Simulation summary

1. C2H4/Si(100)-(2×1) with NH2 and H on opposite ends of each dimer and every NH2 on the same side of the row, adsorbed as the whole molecule, 0.85 per square nanometre: RPBE-D3//r²SCAN+rVV10 (remark: not checked against measurements; at best metastable, as a reacted form is lower in r2SCAN+rVV10) adsorption energy, defined as E(adsorbate/surface) − E(surface) − E(free adsorbate) -0.22 eV
2. Al3Sc [Pm-3m], interstitial B, most stable site, B next to 4 Al and 2 Sc, B taken from α-rhombohedral B: PBEsol on rescaled r²SCAN geometries (remark: not checked against measurements) solution energy without ZPE correction 1.57 eV
3. non-crystalline SiO2 with 4.1 surface OH groups per square nanometer, reaction [CHO2]* + HfCl4 → Cl* + [CHO2]HfCl3 at a full inhibitor layer of HCOOH (bound by HCOOH + OH* → CHO2* + H2O; 4.1 per nm²), less one molecule per cell,, surface cell area 1.45 nm²: ωB97M-V//r²SCAN+rVV10 (remark: not checked against measurements; an unconfirmed saddle; one patch of a glass that a learned potential made; the slab has a lower form) apparent barrier (transition state vs. separated reactants) -0.48 eV, energy barrier with respect to the adsorbed state 0.76 eV
4. gas-phase reaction SiH2(NHtBu)2 + NH3 → SiH(NH2)(NHtBu)2 + H2: transition-state theory on ωB97M(2)//PBE0-D3(BJ) (remark: not checked against measurements; the barrier from the reactants' complex may be much higher) common logarithm of the pseudo-unimolecular rate constant in s⁻¹ at 200 °C with the co-reactant at 100 Pa -14.1, common logarithm of the pseudo-unimolecular rate constant in s⁻¹ at 300 °C with the co-reactant at 100 Pa -11.3, common logarithm of the pseudo-unimolecular rate constant in s⁻¹ at 400 °C with the co-reactant at 100 Pa -9.4